DFT results

Calculations on a neutral Ga-on-Zn antisite in GaZnAlO4 in R3m (28-atom cell, from the pure elements) with DFT-PBE (remark: doubtful: it includes the strain energy of another functional's geometry) yield an energy of formation of 0.57 eV.
With DFT-r2SCAN, we obtain for neutral interstitial oxygen (O_i) in trigonal ordered MoS1.5Te0.5 in P3m1 (24-atom supercell, referenced to the pure elements) (remark: doubtful: it includes the strain energy of another functional's geometry) an energy of formation of 1.18 eV.
Calculations on a neutral F interstitial in Cd2Hg3Se2Te3 in Cm (30-atom cell, from the pure elements) with RPBE (remark: doubtful: it includes the strain energy of another functional's geometry) yield an energy of formation of -1.82 eV.
Calculations on neutral antisite arsenic on the phosphorus sublattice (As_P) in monoclinic ordered AlAs0.25Sb0.5P0.25 in Pm (32-atom supercell, referenced to the pure elements) with vdW-DF (remark: doubtful: it includes the strain energy of another functional's geometry) yield an energy of formation of 0.27 eV.